DFT results

When an YCuP(110) slab (I4₁md) (4.1 Å film) is calculated with DFT-LDA, the density of states within about 0.2 eV of the Fermi energy is 0.573 states/eV per atom.
We ran HSE on the point defect S_C (next to 6 Ti) in Ti₃NbC₂N₂ (R3m) (1 in 8) and found that its density of states within about 0.4 eV of the Fermi energy is 0.263 states/eV per atom.